Computed values

compound & space group & system & functional & remark & result \\
\hline
reaction CoCp(CO)2* → Co(cyclo[CCHCHCHCH])(CO)2* + H* on Co/Si-terminated CoSi(100) precovered with 2.6 N(CH3)2 per nm² & - & surface cell area 1.56 nm² & r2SCAN+rVV10//rev-vdW-DF2 & the same calculation in rev-vdW-DF2 missed its lab check on clean surfaces' barriers; the energy of spin polarization is rev-vdW-DF2's; an adsorbed state may be short-lived; the slab's lower magnetic state isn't used & activation barrier from the adsorbed reactant 0.09 eV \\
gas-phase dissociation MnCp(CO)(CNMe) → Mn(CO)(CNMe) + Cp & - & CNMe: methyl isocyanide & PBE0-D3(BJ)//ωB97X-D3(BJ) & not checked against measurements; a ground state's spin is unsure & bond dissociation energy at 0 K 3.34 eV \\
acac* → CH3CCHC(CH3)O* + O* reaction on aluminum/ruthenium-terminated RuAl(110) & - & acac: acetylacetonate & harmonic transition-state theory on r2SCAN+rVV10//rev-vdW-DF2 & the same calculation in rev-vdW-DF2 missed its lab check on barriers; the slab's lower magnetic state isn't used & log10 of the forward rate constant in s⁻¹ (200 °C) 7.5; log10 of the forward rate constant in s⁻¹ (300 °C) 8.5; log10 of the forward rate constant in s⁻¹ (400 °C) 9.2; log10 of the backward rate constant in s⁻¹ (300 °C, per site at unit coverages) 1.2 \\
hafnon (hafnium(IV) silicate) & - & Gd_Si center & DFT-HSE06 & not checked against measurements & lowest stable charge -1 e \\
copper (Cu) & Fm-3m & periodically ordered alloy containing 1 Al_Cu per 16 Cu lattice sites, charge-neutral Cu15Al supercell (Im-3m) under uniaxial tensile stress along [110] & DFT-PBEsol & - & true tensile stress (at 8.1% tensile strain) 5.11 GPa; true tensile stress (at 8.8% tensile strain) 4.90 GPa; true tensile stress (at 10% tensile strain) 4.35 GPa \\
wurtzite GaN & P63mc & interstitial Ta, charge +3, atom: N with 1 Ta at 1.97 Å and 3 Ga at 1.98 to 1.99 Å, 2.0 Å from the defect & HSE06 ΔSCF on r2SCAN geometries & such values missed their lab check; metastable, as the same atoms form a lower defect & core-level N 1s binding-energy shift (relative to the perfect crystal) 1.31 eV \\
gas-phase formation of WH(CH3)5 and CH3SiH2SiH3 from W(CH3)6 and Si2H6 via ligand exchange & - & - & ωB97M-V//ωB97X-D3(BJ) & not checked against measurements & reaction enthalpy at 298 K -41.9 kJ/mol; Gibbs energy of reaction at 100 °C and 1 bar -53.7 kJ/mol; Gibbs energy of reaction at 200 °C and 1 bar -56.6 kJ/mol; Gibbs energy of reaction at 300 °C and 1 bar -59.3 kJ/mol; Gibbs energy of reaction at 400 °C and 1 bar -62.0 kJ/mol \\
gaseous La(OH)(OEt)2 & - & name: diethoxo(hydroxo)lanthanum & PBE0-D3(BJ)//ωB97X-D3(BJ) & not checked against measurements & vertical ionization energy 8.62 eV; adiabatic ionization energy 8.03 eV; vertical electron affinity 0.39 eV; adiabatic electron affinity 0.45 eV; anion vertical detachment energy 0.60 eV \\